Computed values

| Compound | Symmetry | Theory | Result |
|---|---|---|---|
| CuNa2Sb2 | No. 12 | r²SCAN+rVV10 | average volume of sodium atoms by Bader partitioning 9.9 Å3; average volume of copper atoms by Bader partitioning 19.5 Å3; average volume of antimony atoms by Bader partitioning 40.5 Å3 |
| YCI | C2/m | r²SCAN+rVV10 | average volume of yttrium atoms by Bader partitioning 14.9 Å3; average volume of carbon atoms by Bader partitioning 14.9 Å3; average volume of iodine atoms by Bader partitioning 43.7 Å3 |
| CoGa2Na2O6 | No. 12 | r²SCAN+U | average volume of sodium atoms by Bader partitioning 8.1 Å3; average volume of cobalt atoms by Bader partitioning 6.8 Å3; average volume of gallium atoms by Bader partitioning 7.1 Å3; average volume of oxygen atoms by Bader partitioning 13.6 Å3 |
| U3Ni3Sn4 | I-43d | r²SCAN | average volume of uranium atoms by Bader partitioning 22.0 Å3; average volume of nickel atoms by Bader partitioning 16.0 Å3; average volume of tin atoms by Bader partitioning 24.1 Å3 |
| Fe5Ge3O12 | No. 43 | r²SCAN+U | average volume of iron atoms by Bader partitioning 9.0 Å3; average volume of germanium atoms by Bader partitioning 7.8 Å3; average volume of oxygen atoms by Bader partitioning 13.0 Å3 |
| Ir2PtTi3 | No. 123 | r²SCAN | average volume of titanium atoms by Bader partitioning 9.3 Å3; average volume of iridium atoms by Bader partitioning 20.6 Å3; average volume of platinum atoms by Bader partitioning 21.5 Å3 |
| Ca3CrN3 | No. 176 | r²SCAN | average volume of calcium atoms by Bader partitioning 13.9 Å3; average volume of chromium atoms by Bader partitioning 14.3 Å3; average volume of nitrogen atoms by Bader partitioning 17.7 Å3 |
| CePa8 | No. 139 | r²SCAN | average volume of cerium atoms by Bader partitioning 21.6 Å3; average volume of protactinium atoms by Bader partitioning 25.7 Å3 |
| AlMn5Rh6 | No. 71 | r²SCAN | average volume of manganese atoms by Bader partitioning 10.4 Å3; average volume of rhodium atoms by Bader partitioning 18.1 Å3; average volume of aluminum atoms by Bader partitioning 5.7 Å3 |
| Fe4Hf5Ta | No. 123 | r²SCAN | average volume of hafnium atoms by Bader partitioning 14.4 Å3; average volume of tantalum atoms by Bader partitioning 23.2 Å3; average volume of iron atoms by Bader partitioning 17.2 Å3 |
| La2Pd6Si | No. 164 | r²SCAN | average volume of lanthanum atoms by Bader partitioning 19.7 Å3; average volume of palladium atoms by Bader partitioning 19.4 Å3; average volume of silicon atoms by Bader partitioning 12.5 Å3 |
| BiHg2K3O6 | No. 12 | r²SCAN | average volume of potassium atoms by Bader partitioning 18.5 Å3; average volume of bismuth atoms by Bader partitioning 13.3 Å3; average volume of mercury atoms by Bader partitioning 21.0 Å3; average volume of oxygen atoms by Bader partitioning 14.7 Å3 |